DFT results

AlGaCu2O4 (space group C2/m) (-0.5% biaxial strain in the (001) plane) was studied in PBE, where its energy relative to the unstrained cell equals 0.909 meV/atom.
Within PBE, Pd2Si (space group Fm-3m) (+0.5% biaxial strain in the (001) plane) (remark: without LO-TO splitting) is found to have a highest zone-center phonon frequency of 309 cm-1.
In2BN3 (space group Cmc21) was studied in PBE, where its hole mass (harmonic mean over directions) equals 0.794 m_e.
Sc2O3 (space group P6/mmm) was studied in PBEsol, where its lowest optical phonon at the zone centre (negative if imaginary) equals 143.8 cm⁻¹, its mean electronic relative permittivity equals 4.117 and its long-wavelength refractive index (mean over directions) equals 2.029. Experiment gives Sc2O3 (Ia-3) an electronic permittivity of 4 (square of refractive index) and a refractive index of 1.91.
AlBN2 (space group R3m) was studied in rev-vdW-DF2, where its volume equals 8.3 Å³/atom.
Al4Ba (space group I4/mmm) was studied in r2SCAN, where its density of states within about 0.2 eV of the Fermi level equals 0.255 states/eV per atom.
ordered Ge0.25Si0.75O2 (space group P3) was studied in r2SCAN, where its volume equals 16.1 Å³/atom.
Within rSCAN, Ni3Co (space group P4/mmm) is found to have a density of states within about 0.2 eV of the Fermi level of 0.894 states/eV per atom, a mean Fermi velocity of 3.054 10⁵ m/s, a spin polarisation near the Fermi level of -69.56 % and a largest spin moment on one atom of 1.993 μB. In the lab, Ni3Co (Fm-3m) shows an ordered moment of 1.9 μB (for Co, neutron diffraction).
VMnAsP (space group P3m1) (at 1.5 GPa) was studied in PBEsol, where its volume equals 13.3 Å³/atom.
TaNb2VO10 (space group Pm) (+2% uniaxial strain along [010]) was studied in PBEsol, where its hole mass (harmonic mean over directions) equals 2.323 m_e, its energy relative to the unstrained cell equals 3.430 meV/atom and its uniaxial stress, positive in tension equals 4.343 GPa.
HfTaCr4 (space group P63/mmc) was studied in PBE, where its largest spin moment on one atom equals 0.000 μB.
Ti2CSn MAX phase (space group P63/mmc) (+4.5% shear strain between [0001] and [1-100]) was studied in r2SCAN, where its density of states within about 0.2 eV of the Fermi level equals 0.444 states/eV per atom, its energy relative to the unstrained cell equals 9.284 meV/atom and its shear stress equals 4.457 GPa.
SiP2O7 (space group P63/m) (started as P63) was studied in SCAN (remark: doubtful: it includes the strain energy of another functional's geometry), where its formation energy equals -2.60 eV/atom.
Co6MoTa (space group P4/mmm) (at 2.5 GPa) was studied in EAM (force field), where its volume equals 12.1 Å³/atom.
ordered Sn0.5Si0.5O2 (space group Cmmm) (+6.75% shear strain between [100] and [010]) was studied in PET-OMat-S (machine-learned potential) (remark: without LO-TO splitting), where its highest zone-center phonon frequency equals 790 cm-1.
Within PET-MAD-S 1.6+D3(BJ) (machine-learned potential), AgHV2O6 (space group R3) is found to have a volume of 10.5 Å³/atom.